formula & symmetry & method & remark & result \\
\hline
ScTaAu$_8$ & P4/m, No. 83 & WC & doubtful & ΔE$_{mix}$ vs. I4/m TaAu$_4$ and I4/m ScAu$_4$ -25.75 meV/atom \\
Ba$_3$B$_2$Sn$_3$O$_{12}$ & P$\bar{6}$2m, No. 189 & SevenNet-0 (machine-learned potential) & - & frequency of the lowest Γ-point optical mode (negative values denote imaginary frequencies) 47.53 cm⁻¹ \\